DFT results

Ca3Zn4Ge4 (Immm) (wavelength: 920, thickness: 10) was studied in DFT (r2SCAN), where its yellowness (b*) equals -4, its CIELAB chroma C*ab equals 4, its total solar absorptance of a smooth, flat surface equals 48 %, its daylight transmittance at a film thickness of 10 nm equals 14 %, its width of the hyperbolic energy window equals 0.12 eV and its reflectance difference between polarizations at 920 nm equals 4 points.

Within r2SCAN+rVV10, ZrGeTe4 (Cmc21) is found to have a lattice thermal conductivity along the a axis at 300 K from the Boltzmann transport equation with r2SCAN of 7.42 W/(m·K), a BTE-calculated b-direction phonon thermal conductivity κph at 300 K in r2SCAN of 1.03 W/(m·K), a lattice contribution to the c-axis thermal conductivity at 300 K from Boltzmann transport theory at the r2SCAN level of 2.69 W/(m·K), a phonon mean free path at 50% cumulative lattice thermal conductivity at 300 K (BTE, r2SCAN) of 50.7 nm, an average lattice thermal conductivity κL at 300 K without isotope scattering (Boltzmann transport equation, r2SCAN) of 3.79 W/(m·K) and a r2SCAN BTE 4ph share of heat-carrying phonon scattering at T = 300 K of 5.0 %.

Within r2SCAN with the gap of HSE06, with independent particles, Bi3SbO7 (P-1) is found to have a largest principal refractive index in the long-wavelength limit of 2.29 and a single-oscillator energy E0 of 7.3 eV.

Within r2SCAN+U, Y2MnFeO6 (P21/c) is found to have a min ω_opt(Γ) of 102 cm⁻¹.

Within r2SCAN+rVV10, the (111) face of In4SnSe8 (P-4) is found to have a surface energy γ of 0.6 J m-2.

Cd2TeS (R3m) was studied in r2SCAN+rVV10, where its mass per unit volume equals 5.40 g/cc, its ΔE vs. competing phases equals 52 meV atom⁻¹ and its cohesive energy (E_coh) equals 2.66 eV per atom.

Sr2Fe2O5 (Ima2) was studied in r2SCAN+U+rVV10, where its frequency of the lowest-lying optical mode equals 111 cm⁻¹.

Within r2SCAN+rVV10, the (312) face of CdIn4Sb4S (I-4) is found to have a surface energy γ of 0.5 J m-2.

Within r2SCAN+U, CuCrTeO6 (Pnn2) is found to have a heat of formation of -1.3 eV per atom.

The (211) face of B2 TiFe (without spin polarization) was studied in DFT (r2SCAN), where its work function φ equals 3.5 eV.

Mo3Te3Se (R-3) was studied in r2SCAN+rVV10, where its net magnetization equals 0.0 μB/atom.

La4Pt3Ag (Pmm2) (spin-orbit: if heavy) was studied in Eliashberg theory (on r2SCAN's linear response, with PBEsol's spin-orbit correction), where its Tc from the isotropic Eliashberg equations using r2SCAN with any SOC correction applied equals 0.5 K, its superconducting transition temperature from anisotropic Eliashberg theory in r2SCAN, including any correction for spin-orbit coupling equals 0.6 K, its λ equals 0.495, its ωln equals 7.9 meV, its r2SCAN electronic specific heat coefficient γ, including any spin-orbit correction equals 21.13 mJ/(mol K²) and its clean-limit London penetration depth (r2SCAN, with any spin-orbit correction) equals 56 nm.

Within DFT (r2SCAN), the (11-21) face of Mg2Tl (P-62m) is found to have a surface energy γ of 0.6 J m-2.

Within Boltzmann equation in r2SCAN, Ag2GeTeS2 (Imm2) is found to have a mean phonon Γ/ω (r2SCAN, 300 K) of 10.3 %.

Zr5Al4 (P63/mcm) was studied in r2SCAN+rVV10, where its net magnetization equals 0.0 μB/atom.

The (201) face of Mg2GeO4 (magnesium orthogermanate) (Pnma) was studied in r2SCAN+rVV10, where its surface energy γ equals 1.6 J m-2.

pyrochlore lanthanum cerate was studied in the Bethe-Salpeter equation for an X-ray absorption spectrum (on r2SCAN's bands) (remark: at one of O's 2 sites), where its O K-edge XANES first-peak cross section (BSE) equals 1.54 Mb.

Within hybrid DFT (HSE06), Er2InH2 (I4/mmm) is found to have a volume of 17 Å3/atom.

Within r2SCANh, YAl3N4 (Cm) is found to have a volume of 12 Å3/atom.

Pd3AgBi (P21/m) was studied in DFT (r2SCAN), where its volume equals 17 Å3/atom.

Ta2Se9 (P-1) was studied in r2SCAN+rVV10, where its bulk modulus B equals 22 GPa.

Within Boltzmann equation in PET-OMat, on a structure that the potential relaxed and DFT didn't, spinel nickel germanate (temperature: 600) (remark: without scattering by spins) is found to have a MLIP-based phonon thermal conductivity in the b direction at 600 K from Boltzmann transport theory of 12.94 W/(m·K) and a lattice thermal conductivity κL in the c direction at 600 K from the phonon BTE with a machine learning interatomic potential of 12.94 W/(m·K).

Hf4Os3Ir (Im-3m) was studied in DFT (r2SCAN), where its heat of formation equals -0.8 eV per atom.

Ca2ScPt7P3 (I-4m2) was studied in DFT (r2SCAN), where its net magnetization equals 0.0 μB/atom.